Calculated properties

[RPBE] ZrNiAl-type HfRuP (remark: not checked against measurements; the lattice has imaginary phonons at 295 K in one or more functionals): a-axis Drude plasma energy squared = 3.64 eV², c-axis Drude plasma energy squared = 18.9 eV²
[r²SCAN] Pt2Mo-type VNi₂ (remark: not checked against measurements): a-axis Drude plasma energy squared = 49.1 eV², (ħω_p,b)² = 29.3 eV², c-axis Drude plasma energy squared = 10.5 eV²
[PBEsol] LuOs2 (space group P63/mmc) (remark: not checked against measurements): a-axis Drude plasma energy squared = 11.4 eV², c-axis Drude plasma energy squared = 28.4 eV²
[PBEsol] Ta₃AlC₂ MAX phase (remark: not checked against measurements): a-axis Drude plasma energy squared = 3.65 eV², c-axis Drude plasma energy squared = 2.51 eV²
[RPBE] D022-TiGa₃ (space group I4/mmm) (remark: not checked against measurements): a-axis Drude plasma energy squared = 21.4 eV², c-axis Drude plasma energy squared = 17.1 eV²
[RPBE] 9R Li (space group R3̄m) (remark: not checked against measurements): a-axis Drude plasma energy squared = 41.1 eV², c-axis Drude plasma energy squared = 43.2 eV²
[RPBE] Al2 Cu1 Mg1 (space group Cmcm) (remark: not checked against measurements): a-axis Drude plasma energy squared = 45.3 eV², (ħω_p,b)² = 29.5 eV², c-axis Drude plasma energy squared = 47.4 eV²
[PBEsol] φ-AgIn₂ (remark: not checked against measurements): a-axis Drude plasma energy squared = 68.3 eV², c-axis Drude plasma energy squared = 63.4 eV²
[PBEsol] Al2 Ti1 (space group Cmmm), a < b setting (remark: not checked against measurements): a-axis Drude plasma energy squared = 15.1 eV², (ħω_p,b)² = 10.8 eV², c-axis Drude plasma energy squared = 8.66 eV²
[PBEsol] Ag2 Al1 Li1 (space group Fm3̄m) (remark: not checked against measurements): square of the Drude plasma energy, (ħω_p)² = 70.9 eV²
[r²SCAN] CsCl-type ScPd (remark: not checked against measurements): square of the Drude plasma energy, (ħω_p)² = 46.1 eV²
[PBEsol] filled Re3B-type V₃PN (remark: not checked against measurements): a-axis Drude plasma energy squared = 14.9 eV², (ħω_p,b)² = 8.58 eV², c-axis Drude plasma energy squared = 17.5 eV²
[r²SCAN] Nb1 Rh3 (space group P6₃/mmc) (remark: not checked against measurements): a-axis Drude plasma energy squared = 27.8 eV², c-axis Drude plasma energy squared = 31.9 eV²
[r2SCAN + spin-orbit coupling] CrB-type HfAl (space group Cmcm) (remark: not checked against measurements): a-axis Drude plasma energy squared = 42.0 eV², (ħω_p,b)² = 12.3 eV², c-axis Drude plasma energy squared = 13.9 eV²
[PBEsol] rocksalt YS (remark: not checked against measurements): square of the Drude plasma energy, (ħω_p)² = 48.5 eV²
[r²SCAN] Cu1 In1 Pt2 (space group P4/mmm) (remark: not checked against measurements): a-axis Drude plasma energy squared = 21.3 eV², c-axis Drude plasma energy squared = 39.0 eV²